Computed values

crystal & system & method & remark & result \\
\hline
the reactant complex of the gas-phase ligand exchange SnCl2 + AlH(CH3)2 → SnHCl + Al(CH3)2Cl & singlet & PW6B95-D3(BJ)//ωB97X-D3(BJ) & not checked against measurements & H − H(separated reactants) at 298 K -84.4 kJ mol⁻¹ \\
adsorbate-free Co(0001) & S atom (bonded to 2 H, and to 2 Co of the surface) of intact adsorbed H2S, at a coverage of 1.19/nm² & PBEsol ΔSCF on r2SCAN+rVV10 geometries & at best metastable, as a reacted form is lower & S 2p3/2 binding energy (referenced to the Fermi level, calibrated to one measured line) 163.97 eV \\